Simulation summary

gas-phase reaction Ti(NMe2)4 → TiH(NMe2)3 + MeN=CH2; ωB97M(2)//PBE0-D3(BJ) (remark: not checked against measurements); enthalpy of reaction at 298 K 191.0 kJ/mol
gas-phase reaction MoF6 + Si(CH3)(OSiH3)3 → Mo(CH3)F5 + SiF(OSiH3)3, second reactant: a molecular model of a methyl; surface modeled: a low-k organosilicate; CCSD(T)//ωB97X-D3(BJ) (remark: not checked against measurements); ΔH_rxn at 298 K -39.8 kJ/mol
gas-phase reaction CHCF → CCF + H; optB88-vdW//PBE0-D3(BJ); enthalpy of reaction at 298 K 539.7 kJ/mol
gas-phase oxidative addition RhCp(CO) + H2 → RhH2Cp(CO); ωB97M-V//ωB97X-D3(BJ) (remark: this method missed its lab check on transition metals' reaction enthalpies); ΔH_rxn at 298 K -154.1 kJ/mol; molar Gibbs energy change on reaction at 100 °C and a pressure of 1 bar -105.1 kJ/mol; molar Gibbs energy change on reaction at 200 °C and a pressure of 1 bar -91.6 kJ/mol; molar Gibbs energy change on reaction at 300 °C and a pressure of 1 bar -77.9 kJ/mol; molar Gibbs energy change on reaction at 400 °C and a pressure of 1 bar -64.1 kJ/mol
the gas-phase reaction Al(CH3)Cl2 → Al(CH3)Cl + Cl; optB88-vdW//PBE0-D3(BJ) (remark: not checked against measurements); enthalpy of reaction at 298 K 474.3 kJ/mol
gas-phase reaction W(OiPr)6 + H2O → W(OH)(OiPr)5 + iPrOH; ωB97M-V//PBE0-D3(BJ) (remark: not checked against measurements); enthalpy of reaction at 298 K 26.0 kJ/mol; Gibbs energy change on reaction at 298 K and 1 bar 8 kJ/mol; Gibbs energy change on reaction at 500 K and 1 bar -6 kJ/mol; Gibbs energy change on reaction at 700 K and 1 bar -21 kJ/mol
gas-phase reaction Rh(acac)(chd) + H2 → RhH(chd) + Hacac, acac: acetylacetonato, chd: 1,3-cyclohexadiene; CCSD(T)//PBE0-D3(BJ) (remark: not checked against measurements); enthalpy of reaction at 298 K 184.7 kJ/mol
gas-phase reaction Al(OEt)3 + H2O → Al(OH)(OEt)2 + EtOH; ωB97M-V//PBE0-D3(BJ) (remark: not checked against measurements); enthalpy of reaction at 298 K -0.7 kJ/mol; Gibbs energy change on reaction at 298 K and 1 bar -10 kJ/mol; Gibbs energy change on reaction at 500 K and 1 bar -18 kJ/mol; Gibbs energy change on reaction at 700 K and 1 bar -27 kJ/mol